DFT results

We ran GGA-PBEsol on Ca3CoC4 (space group C2/m) (-1% biaxial strain in the (100) plane) and found that its volume per atom is 14.7 A^3/atom.